When an O atom (bonded to 1 In, 1 Ga and 1 Zn; 3.59 Å from the defect) at an O vacancy holding one H (charge -1; as H on metal; the missing O was bonded to 3 In; nearest metals In at 2.0 Å, In at 2.6 Å, In at 2.9 Å, Zn at 3.1 Å and In at 3.6 Å) in amorphous InGaZnO4 of low density (4.75 g/cm³) is calculated with r²SCAN (remark: not checked against measurements; a learned potential made the glass; metals trap two of the electrons, and in HSE06 such forms are almost never as stable as charge +1; without the cell's charged background, about 0.2 eV higher per unit of positive charge; with the core hole its sign may differ), the O 1s XPS binding energy shift (initial-state approximation) referenced to the mean of all O sites in the defect-free film is -0.07 eV and the ΔEB(O 1s, initial state) with respect to the same site in the defect-free cell is 0.02 eV.